Q: What does PET-OMat-S (machine-learned potential) give for Cu1 Ni1 Si2 (Pmn21)?
A: The enthalpy of formation is -0.16 eV per atom.

Task: estimate the revTPSS result for Sc3In2N5 (I4/mmm).
Answer: enthalpy of formation -1.10 eV per atom

Q: What does DFT (PBE) give for PtRh4Al5 (P4/m) (remark: doubtful: it includes the strain energy of another functional's geometry)?
A: The enthalpy of formation is -1.03 eV per atom.

Task: estimate the PBE+U result for Ca3 Cr2 O6 (I4/mmm).
Answer: enthalpy of formation -2.79 eV per atom

Q: What does PW91 give for Ta2Nb5C7 (C2/m) (C2/m order with 38% unlike pairs) (remark: doubtful: it includes the strain energy of another functional's geometry)?
A: The enthalpy of formation is -0.64 eV per atom.

Q: What does PET-OMat-S (machine-learned potential) give for Au1 Co1 In2 Sn6 (C2)?
A: The enthalpy of formation is -0.08 eV per atom.

Q: What does DFT (PBEsol) give for ordered Ba0.5Sr0.5ZrO3 (Cmcm) (remark: doubtful: it includes the strain energy of another functional's geometry)?
A: The enthalpy of formation is -3.37 eV per atom.

Task: estimate the DFT (PBE) result for Co1 Cu2 Ni3 Sn6 (P-3m1) (remark: doubtful: it includes the strain energy of another functional's geometry).
Answer: enthalpy of formation -0.12 eV per atom

Task: estimate the DFT (PBEsol) result for NiCo2S4 (Fd-3m).
Answer: enthalpy of formation -0.59 eV per atom

Task: estimate the DFT (PBE) result for As1 In3 P2 (C2221).
Answer: enthalpy of formation -0.25 eV per atom

Q: What does DFT (PBE) give for Ca4ZnO5 (I4/mmm)?
A: The enthalpy of formation is -2.57 eV per atom.

Q: What does rev-vdW-DF2 give for Ge1 Se4 W1 (P2/m)?
A: The enthalpy of formation is -0.24 eV per atom.